First-principles data

We ran vdW-DF-cx on trigonal TiMoSe2Te2 (P3m1) (+0.8% (0001) biaxial strain) and found that its theoretical band gap is 0.00 eV.
When TiPt2S3Se3 (P3m1) (-1.6% biaxial strain in the (0001) plane) is calculated with HSEsol, the theoretical band gap is 0.50 eV.
When monoclinic TaTiNbMo3 (P2/m) is calculated with DFT (PBEsol), the theoretical band gap is 0.00 eV.
When TaRuCoGa (F-43m) (+2% biaxial strain in the (111) plane) is calculated with OFR2, the theoretical band gap is 0.00 eV.
We ran DFT (r2SCAN) on monoclinic Ba2InTe4 (P21/m) ((001) biaxial strain, ε_∥ = +3%, ε_⊥ = 0) and found that its theoretical band gap is 0.00 eV.
When monoclinic Ga6PAs5 (Cm) (-1% (010) biaxial strain) is calculated with DFT-LDA, the theoretical band gap is 0.59 eV.
When Fe3Au8 (C2/m) (on the lattice of Fe3Pd8) is calculated with DFT (r2SCAN), the theoretical band gap is 0.00 eV.
We ran hybrid DFT (HSE06) on monoclinic CsKLiSb (P21/m) and found that its theoretical band gap is 1.70 eV.
We ran HSE06+D3(BJ) on C7H9NO2Se (P1) and found that its theoretical band gap is 5.15 eV.
We ran HSE06+D3(BJ) on monoclinic TaSeS (Pm) and found that its theoretical band gap is 0.00 eV. When TaSeS (1T, P-3m1) is measured, the band gap is 0 eV (a metal, no gap).
When tetragonal La2MnPd3P4 (P-4m2) is calculated with DFT-LDA (remark: not the ground state), the theoretical band gap is 0.00 eV.
We ran HSE06@PBE on orthorhombic GeSi2O6 (C222) and found that its theoretical band gap is 6.66 eV.
When orthorhombic Co2Ni2Cu3 (Imm2) (-1% axial strain in the [001] direction) is calculated with DFT (r2SCAN), the theoretical band gap is 0.00 eV.
When rhombohedral KTcCl6 (R-3m) (applied [1-100]–[11-20] shear of +2.25%) is calculated with PBEsol+DMFT, the theoretical band gap is 0.00 eV.
We ran evGW@r2SCAN on SiSb4Se7 (P-3m1) (remark: doubtful) and found that its theoretical band gap is 0.26 eV.
When tetragonal BeMnSe2 (I-42d) is calculated with DFT-LDA, the theoretical band gap is 1.41 eV.
We ran HSE12s on rhombohedral Ba3As2O8 (R-3m) and found that its theoretical band gap is 6.65 eV.
When orthorhombic Cu2BiScSe4 (Amm2) is calculated with DFT (r2SCAN), the theoretical band gap is 0.50 eV.
When orthorhombic ordered MgS0.5Te0.5 (Pmc21) is calculated with DFT (PBEsol), the theoretical band gap is 2.04 eV.
When tetragonal V2Pt3Zn (P4/mmm) is calculated with hybrid DFT (HSE06), the theoretical band gap is 0.00 eV.
When AlB2N3 (C2/m) (at 0.5 GPa) is calculated with revTPSS, the theoretical band gap is 3.02 eV.
We ran SOGGA11-X on Ag2ZnSnS4 (P-42c) and found that its theoretical band gap is 3.30 eV.
We ran WC on tetragonal HfAuGeSi (P4/nmm) (with the lattice vectors of HfCuGeSi) and found that its theoretical band gap is 0.00 eV.
We ran DD-r2SCANH on trigonal ScZrTaO6 (P-31c) (with the lattice vectors of ScTiTaO6) and found that its theoretical band gap is 5.73 eV.